r²SCAN run on diffusion of the pair of substitutional Sb and a vacancy on Si sites along the (112)[1-10] symmetric tilt grain boundary in C11b MoSi2 (remark: not checked against measurements) finished: E_seg relative to the same defect in bulk MoSi₂ (negative = bound) = -3.16 eV
DD-r²SCAN run on wurtzite ZnO, vanadium on the Zn site, total spin moment of 0 μB in the +3 charge state and 1 μB in the +2 charge state (remark: such values missed their lab check) finished: emission linewidth at 0 K for electron capture by the +3 charge state = 0.56 eV
a collision-limit estimate on ωB97M-V//PBE0-D3(BJ) run on the gas-phase reaction MgCp(NMe2) → MgCp + NMe2 (remark: not checked against measurements) finished: upper limit of log10 k∞ (k∞ in s⁻¹) at 200 °C = -13.7, upper limit of log10 k∞ (k∞ in s⁻¹) at 300 °C = -8.1, upper limit of log10 k∞ (k∞ in s⁻¹) at 400 °C = -4.2
ωB97M-V/C-PCM//B3LYP-D4 run on acid-assisted (H₃O⁺) Si–N bond breaking by H2O at SiF₂-NH in the Si3N4 model ring SiF₂NH(SiH₂NH)₃ in aqueous medium, explicit solvation by 3 further H2O, 1 mol dm⁻³ etchant, associative mechanism as an alternative to the lowest route found (remark: this method missed its lab check; a structure keeps a stray imaginary mode; ωB97M-V's Si-N barriers are far below those from measured etch rates) finished: Gibbs energy of activation at 25 °C taken as the largest increase from the reactants or any preceding minimum = 55.5 kJ/mol
HSE06 on r²SCAN geometries run on amorphous In-Zn-O with In:Zn = 1:2, Zn atom (bonded to 4 O at 1.92 to 2.05 Å), non-defective cell, melt-quench realization 6 (remark: such values missed their lab check; a learned potential made the glass; the sign means little, as η is near 1) finished: zinc-67 quadrupolar coupling C_Q = -16.6 MHz
r²SCAN run on amorphous In-Ga-O with In:Ga = 1:5, Ga atom (bonded to 5 O; 3.72 Å from the defect) at interstitial H (charge -1; as a hydroxyl; nearest metals Ga at 2.2 Å, Ga at 2.4 Å, In at 2.7 Å, In at 3.0 Å and Ga at 3.2 Å) (remark: not checked against measurements; a learned potential made the glass; metals trap two of the electrons, and in HSE06 such forms are almost never as stable as charge +1; includes a lasting rearrangement of the glass; without the cell's charged background, about 0.2 eV higher per unit of positive charge; with the core hole its sign may differ) finished: initial-state ΔBE(Ga 1s) vs. the Ga mean in the defect-free film = 0.32 eV, initial-state contribution to the Ga 1s binding energy shift, referenced to the same atom with no defect present = 0.08 eV
r²SCAN run on amorphous In-Ga-Zn-O (In:Ga:Zn = 3:1:1), O atom (bonded to 2 In and 1 Ga at 1.94 to 2.12 Å), non-defective cell, melt-quench realization 7 (remark: such values missed their lab check; a learned potential made the glass) finished: C_Q(¹⁷O) = 3.95 MHz, asymmetry ηQ of the quadrupole coupling tensor = 0.44
a mean-field microkinetic model on r²SCAN+rVV10//rev-vdW-DF2 (worse than guessing on published processes) run on thermal ALD of NiAl on Al-terminated NiAl(100) from Ni(EtCp)2, then Al(N(CH3)2)3, then H2, doses: 10 Pa for 2 s then 100 Pa for 10 s then 100 Pa for 10 s, with 5 s purges (remark: this model missed its lab check; the model has no sink for the precursor's carbon, so any that stays limits growth; no growth of NiAl, with solid C favoured; that may be false, as this functional puts deposition too far uphill; not yet steady) finished: net growth per cycle of aluminum at a deposition temperature of 200 °C = 0.25 atoms/nm², net growth per cycle of nickel at a deposition temperature of 200 °C = 0.036 atoms/nm²
PBEsol on r²SCAN geometries run on Ta (Im-3m, #229), Li dissolved (remark: the same calculation in r2SCAN missed its lab check; this route is in doubt) finished: equilibrium activation energy for diffusion by the interstitial mechanism, relative to its most stable site = 2.51 eV
rev-vdW-DF2 with spin-orbit coupling run on bilayer of ZrSSe (Se-Zr-S from the bottom) on ZrSSe (S-Zr-Se from the bottom) in AbC BcA stacking, site order: bottom to top, uppercase = anion (remark: not checked against measurements) finished: absolute Γ-point VBM position (referenced to the vacuum above) = -5.827 eV, VBM weight on layer 1 from the bottom = 50 %, VBM weight on layer 2 from the bottom = 50 %, M-valley conduction band edge Ec relative to the vacuum level on the upper side = -5.407 eV, share of the CBM partial charge density in layer 1 from the bottom = 50 %, share of the CBM partial charge density in layer 2 from the bottom = 50 %
PBEsol with spin-orbit coupling run on a CuInP2S6-type monolayer of CuGaP2S6, relaxed from a polar start, dipole pointing up (remark: not checked against measurements; another form is lower than the polar one) finished: absolute Γ-point VBM position (referenced to the vacuum above) = -5.755 eV, conduction band edge at Γ with respect to the vacuum level above the slab = -4.177 eV
r²SCAN run on (001) surface of monoclinic HfO₂, bare and reconstructed, one impact of a neutral 25 eV Ar atom, θ = 0°, aim point 0.1 Å from the topmost Hf atom, impact parameters 1.72 Å to O at the top and 0.10 Å to Hf at 0.9 Å below the top, T = 0 K, at peak force on the projectile (remark: not checked against measurements; one trajectory, not a mean) finished: relative potential energy (reference: substrate at rest, projectile far from the surface) = 20.30 eV
HISS run on DB_As (back bonds to two Ga) near the interface between Al₂O₃ and (001)-oriented GaAs with As termination, 0.7 Å into the GaAs from interface 1, the upper As-terminated (001) face of GaAs against Al2O3, total charge -1, reaction: As-H + H in a bond of the channel → bare As + H2 (remark: one path at one site in one model; the bonds that change differ from those named; the H2 is bound to the site; an end point may not be fully relaxed; more than one step, with one saddle converged; not checked against measurements) finished: energy of the transition state relative to the neutral dangling bond alone, H2 in the gas and an electron at the conduction edge of GaAs = -0.26 eV
HSE06 on r²SCAN geometries run on amorphous In₂O₃, H atom (neighbours In at 1.85 Å (which has 5 O), In at 2.02 Å (5 O); nearest O at 2.54 and 2.71 Å) at an O vacancy holding one H (charge -1; as H on metal; the missing O was bonded to 4 In; nearest metals In at 1.9 Å, In at 2.2 Å, In at 2.4 Å, In at 2.4 Å and In at 3.4 Å) (remark: such values missed their lab check, which had only other elements; a learned potential made the glass; it may ionize in a larger cell; metals trap two of the electrons, and in HSE06 such forms are almost never as stable as charge +1; includes a lasting rearrangement of the glass; the sign means little, as η is near 1) finished: NQCC C_Q for ²H = 0.036 MHz, asymmetry ηQ of the quadrupole coupling tensor = 0.98
LAK on r²SCAN geometries run on amorphous In-Ga-Zn-O (In:Ga:Zn = 2:1:3), O atom (bonded to 2 In, 1 Ga and 1 Zn; 3.75 Å from the defect) at interstitial H (charge -1; as H on metal; nearest metals Zn at 1.7 Å, In at 1.8 Å, Zn at 2.7 Å, Zn at 2.8 Å and Zn at 3.0 Å) (remark: such values missed their lab check; a learned potential made the glass; usually not the lowest form at this charge; includes a lasting rearrangement of the glass) finished: C_Q(¹⁷O) = 3.09 MHz
ωB97M-V/SMD//B3LYP-D4 run on second intermediate in the aqueous cleavage of the Si-N bond of Si(NH2)(OH)2-NHSiH3 (a cluster model of silicon nitride) by HO2⁻ (keeping its O-O bond), 3 further explicit waters, etchant at 1 mol/L, associative path; at this point: adduct finished: WBI(Si–N_leaving) = 0.34, IAO charge on the central Si atom = 1.79 e, net atomic charge of the leaving N from IAO population analysis = -0.94 e
PBEsol + non-self-consistent spin-orbit coupling on rescaled r²SCAN geometries run on Pt2Al3 (P-3m1), free-standing 3.11 nm thick (0001) film, 30 atomic layers, both faces Al-terminated and cut 0.97 Å above the next Pt layer, 300 K, current along [1-100] (remark: not checked against measurements) finished: ballistic-limit G/W = 18.7 G₀/nm, ballistic Landauer conductance per cross-sectional area G/A = 0.467 ×10¹⁵ S/m², Sharvin conductance per unit area relative to the bulk value = 0.984, conductivity relative to bulk at the same constant relaxation time = 0.928
r²SCAN run on amorphous In-Ga-Zn-O (In:Ga:Zn = 1:4:1), O atom (bonded to 1 In and 2 Ga; 2.99 Å from the defect) at interstitial H (charge +1; as a hydroxyl; nearest metals Ga at 2.4 Å, Ga at 2.4 Å, Ga at 2.8 Å, Zn at 3.0 Å and Ga at 3.1 Å) (remark: not checked against measurements; a learned potential made the glass; without the cell's charged background, about 0.2 eV higher per unit of positive charge; with the core hole its sign may differ) finished: initial-state ΔBE(O 1s) vs. the O mean in the defect-free film = 0.52 eV, initial-state contribution to the O 1s binding energy shift, referenced to the same atom with no defect present = 0.07 eV
PBEsol ΔSCF on HSE06 geometries run on amorphous ZrO2 on amorphous Al2O3, O atom (bonded to 2 Zr at 1.92 to 1.93 Å with an angle of 151°; 2.9 Å from the defect's centre; 2.9 Å into the amorphous ZrO2 from the interface) at an O vacancy (charge 0; 5.7 Å into the amorphous ZrO2 from the interface) in a stack (remark: atoms' shifts narrowly missed their lab check; one small model of the interface; includes a wider rearrangement of the stack) finished: O 1s CLS vs. the same atom with the defect absent = 0.10 eV, ΔEB^initial(O 1s) vs. the same atom without the defect = 0.10 eV, final-state contribution to the O 1s core-level shift relative to the same atom without the defect = 0.00 eV
r²SCAN run on wurtzite AlN, Be on the Al site next to Sc on the Al site, C1 geometry, q = 0 finished: mean separation of the defect's beryllium atom from 3 neighbouring nitrogen atoms = 1.708 Å, total magnetic moment (spin contribution) = 1 μB
r²SCAN molecular dynamics run on 4H-SiC(0001), with one OH on each top Si atom, recoil ejection of H from the surface, kick along the outward normal to the H atom, which has 1 H-O bond to the surface and is outermost, 0.98 nm² cell at 0 K, one trajectory after a recoil of 6.218 eV finished: increase in potential energy at t = 1.63 fs = 1.56 eV, increase in potential energy at t = 3.71 fs = 3.94 eV, increase in potential energy at t = 8.23 fs = 5.31 eV, increase in potential energy at t = 16.05 fs = 5.42 eV, increase in potential energy at t = 23.72 fs = 5.35 eV, increase in potential energy at t = 32.22 fs = 5.42 eV
LAK on r²SCAN geometries run on Zn₂SnO₄ (P₄₁₂₂) doped with 3.1×10^21 cm^-3 Ti on Zn sites (12.5% substitution), uncharged dopants in a regular array, each next to 6 oxygen atoms, r2SCAN lattice as before doping, SOC ignored (remark: the same calculation in HSE06 missed its lab check; dopant states pin the Fermi level, so the carrier count is an estimate) finished: c-axis optical effective mass of the undoped host at the same electron density in the rigid-band approximation = 0.547 mₑ, basal-plane (⊥ c) electron conductivity mass of the pristine host under equivalent rigid-band n-type doping = 0.550 mₑ
HISS run on B3 AlAs, vacancy on the As sublattice, total spin moment of 0 μB in the +1 charge state and 1 μB in the 0 charge state (remark: one charge is never the lowest (negative U); this method missed its lab check) finished: (+/0) thermodynamic transition level above the valence band edge = 1.69 eV, (+/0) thermodynamic transition level below the conduction band edge = 0.69 eV
RPBE//r²SCAN+rVV10 run on alpha-cristobalite SiO₂ (101) surface, single silanol coverage 4.9 /nm², reaction O-H* + V(NEtMe)4 → O-V(NEtMe)3* + HNEtMe (first ligand exchange), surface cell area 1.63 nm² (remark: not checked against measurements; other bonds change too) finished: reaction energy from separated reactants to separated products = -0.30 eV, ΔE_rxn from the separated reactants to the adsorbed products, prior to desorption = 0.48 eV, E_des (product) = -0.78 eV
PBEsol on HSE06 geometries run on beta-Si₃N₄ (P6₃/m, #176), Os on the Si site, charge +1, spin 1/2, about Cs symmetry, nucleus: Os with 4 N at 1.84 to 1.96 Å, part of the defect and with the most spin (remark: transition-metal guests' couplings missed their lab check; much of the isotropic part may be the PAW potential's error; the PAW potential made test molecules' isotropic parts too large; the orbital term is left out, and may be large; the isotropic part lacks core polarization) finished: A_iso(¹⁸⁹Os) = -164 MHz
PBEsol on HSE06 geometries run on ordered Hf₀.₅Zr₀.₅O₂ (Pc, #7), La on the Zr site next to Y on the Hf site, polar orthorhombic phase, Hf and Zr in alternate (001) planes, charge -1, spin 1/2, about C1 symmetry, nucleus: Zr with 7 O at 2.03 to 2.31 Å, 2.13 Å from the atom with the most spin (remark: this charge is never the stable one; the isotropic part lacks core polarization) finished: axial hyperfine parameter b of ⁹¹Zr (defined by A∥ = a + 2b) = -1.16 MHz
HSE06 ΔSCF on r²SCAN geometries run on cubic ZnS, vacancy on the S sublattice next to a vacancy on the S sublattice, charge +2, atom: Zn with 3 S at 2.23 to 2.26 Å, 2.9 Å from the defect (remark: such values missed their lab check, which had only other elements) finished: Zn 2p core-level shift relative to the perfect crystal = 1.45 eV
r²SCAN run on α-quartz GeO₂, Hf on the Ge site next to N on the O site, charge-state-specific ground-state geometry (remark: the pair may not be bound; not checked against measurements) finished: (+/0) thermodynamic transition level above the valence band edge = 1.31 eV, shift per unit pressure of the (+1/0) defect level measured from the valence band edge, ET − EV = 40 meV/GPa, ∂(E_CBM − ε(+1/0))/∂P = 2 meV/GPa
transition-state theory on r²SCAN+rVV10 run on In_1 on Ag(111) (remark: this method missed its lab check on barriers; only a scale, as the barrier is under 3 kT) finished: single-path hopping rate in the most favourable direction at 25 °C = 2.1e+11 s⁻¹, single-path hopping rate in the most favourable direction at 100 °C = 2.7e+11 s⁻¹, single-path hopping rate in the most favourable direction at 250 °C = 3.7e+11 s⁻¹, single-path hopping rate in the most favourable direction at 400 °C = 4.4e+11 s⁻¹
optB88-vdW//rev-vdW-DF2 run on HCOO adsorbed on Ru(10-15) precovered with 1.2 dmpd per nm², 1.69 nm² cell, dmpd: 2,4-dimethylpentadienyl (remark: the same calculation in rev-vdW-DF2 missed its lab check on clean surfaces) finished: formation energy taking H₂O(g), CH₄(g) and H₂(g) as reference states = -0.12 eV
RPBE run on S_1 on Cu(110) (remark: the same calculation in r2SCAN+rVV10 missed its lab check on barriers) finished: Ed (hopping, easiest direction) = 0.336 eV, surface migration energy by the hopping mechanism, second easiest direction = 0.754 eV
HSE06 on r²SCAN+rVV10 geometries run on non-polar orthorhombic (Pbcn) HfO2 with Sr on 3.12% of the cation sites, compensating vacancies on 1.56% of the O sites and uncompensated vacancies on 3.12% of the O sites, stress-free, one quasi-random Hf31SrO61 cell (remark: not checked against measurements; an electronic state is unsure) finished: highest occupied level relative to that of the polar Pca2_1 phase, aligned at the anions = 0.44 eV, ΔE_CBM vs polar Pca21 phase (anion alignment) = -0.37 eV